Calculated properties

DFT (r2SCAN) run on CoSi [P213], B20 structure, in tension along [110], other stresses relaxed finished: elastic modulus E in the small-strain limit = 341 GPa
DD-PBE0 on r2SCAN geometries run on one Ta interstitial in carbon-doped oxide (SiCOH) with one in four bridges being CH2, charge +3, Fermi level at mid-gap, mean over cells' lowest sites (remark: not checked against measurements; the glass is a bond-switching model) finished: solution energy (atomic Ta reference) = 0.29 eV
LAK with a full core hole on r2SCAN geometries run on underdense amorphous InGaZnO4 of density 4.75 g/cm³, O atom (neighbours In at 2.07 Å (which has 5 O), In at 2.12 Å (5 O), In at 2.16 Å (5 O)), defect-free, quenched sample 8, 1 eV broadening, energy scale calibrated to ZnO's measured peak (remark: such values missed their lab check; a learned potential made the glass) finished: oxygen K-edge XAS onset (0.25 Mb cross-section threshold) = 531.27 eV, O K-edge XAS intensity-weighted average energy (IWAE, 528–548 eV) = 538.12 eV, energy position of peak 1 of 2 in the O K-edge X-ray absorption near-edge structure = 533.0 eV, O K-edge photoabsorption peak location (no. 2 of 2) = 538.8 eV
harmonic transition-state theory on rev-vdW-DF2 run on reaction CNH2* → NH2* + C* on Al/Cu-terminated η2-CuAl(001) (axes b < c < a) (remark: this method missed its lab check on barriers) finished: decadic logarithm of the forward rate coefficient in s⁻¹ at 200 °C = 6.0, decadic logarithm of the forward rate coefficient in s⁻¹ at 300 °C = 7.4, decadic logarithm of the forward rate coefficient in s⁻¹ at 400 °C = 8.4, log10 of the reverse rate constant in s⁻¹ at 300 °C, per site at unit coverages = -1.0
PBEsol on HSE06 geometries run on monoclinic HfO2 [P21/c], Nb on Hf's site next to Zr on Hf's site, charge -1, spin 1, about C1 symmetry, nucleus: Zr with 7 O at 1.99 to 2.28 Å, part of the defect, 3.92 Å from the atom with the most spin (remark: hardly checked against measurements for such a metal; the isotropic part is numerically unsure by about 3 MHz; the isotropic part lacks core polarization) finished: ⁹¹Zr Fermi contact term A_iso = 2.91 MHz
hybrid DFT (HSE06) run on wurtzite gallium mononitride, platinum on the gallium site, charge -1, spin 1, about C3v symmetry, nucleus: Ga with 4 N at 1.90 to 1.96 Å, 3.03 Å from the atom with the most spin, mean of 3 alike finished: CQ(⁶⁹Ga) = -12.2 MHz, EFG asymmetry parameter η = 0.29, integrated spin magnetization in the atom's Voronoi volume = 0.008 electrons, site-projected net spin of s character (PAW sphere) = 0.002 electrons, integrated p spin density inside the atomic PAW sphere = 0.004 electrons, d-projected spin magnetization within the atom's PAW sphere = 0.002 electrons
PBEsol on r2SCAN geometries run on S-modified Mo(110) (7.2 S nm⁻² added to the bare surface), recoil ejection of S from the surface, kick along the outward normal to the S atom, which has 4 S-Mo bonds to the surface and lies 0.01 Å below the highest atom, 0.84 nm² cell at 0 K (remark: the same calculation in r2SCAN missed its lab check on differences between elements' cohesive energies) finished: single-point removal energy of neutral S with no geometry optimization = 6.44 eV
PBEsol on rescaled r2SCAN geometries run on HfAl3 [I4/mmm], free-standing (001) slab, 2.88 nm thick,, D022 structure, 13 atomic layers, both faces Al-terminated (remark: not checked against measurements) finished: per-atom excess energy E_exc vs. bulk (0 K, extra atoms vs. Al metal) = 0.101 eV/atom, surface energy per nominal area at 0 K (excess atoms referenced to Al metal) = 1.37 J m⁻²
TASK run on interstitial O near the interface of amorphous SiO2 on amorphous InGaZnO4 (model 2), 5.2 Å into the amorphous InGaZnO4 from interface 2, bonded to 1 O at charge +2, bonded to 1 Si + 2 Zn at charge -2 (remark: one site in one model; shallow levels aren't counted; the defect moves or rebonds away from this site; its depth differs with its charge) finished: stable charge state at the a-InGaZnO4 VBM = 1 e, stable charge state at the CBM of amorphous InGaZnO4 = -2 e
r2SCAN+rVV10 run on amorphous SiO2 with 4.1 OH per nm², gain peak (mostly the O-H stretch of hydrogen-bonded OH bonded to Si; the higher in wavenumber of 2 such) in the infrared difference spectrum (after less before, reacting groups only, field normal to the surface, 20 cm-1 line width) of the step O-H* + O-Hf(OH)3* → (O)2Hf(OH)2* + H2O (earlier: HfCl4 binds at O-H and loses Cl as HCl, then H2O replaces the grafted group's Cl with OH, releasing HCl (three times)), 1.5 nm² cell (remark: not checked against measurements; one small patch, and a learned potential made the glass; the product may have lower forms) finished: IR intensity gain per cell, expressed as a single line of equal peak height = 8.4 km/mol
hybrid DFT (HSE06) run on ZrO2:(Ga,V) in the polar Pca2₁ phase, on 3.12% and 3.12% of cation sites respectively, stress-free, one quasi-random Zr30GaVO64 cell (remark: not checked against measurements) finished: calculated energy band gap (counting any defect levels) = 3.52 eV
r2SCAN+rVV10 run on uncharged 180° domain wall in an SnS-type monolayer of Pb2SeTe (Pb and Se above, Pb and Te below), started between two rows, two walls per 6 cells (remark: not checked against measurements; the wall may be at a saddle, and functionals differ widely) finished: DW energy EDW (negative if the striped state is preferred) = 6.95 meV/Å, peak polar displacement between the walls normalised to that of the uniformly polarised layer = 0.77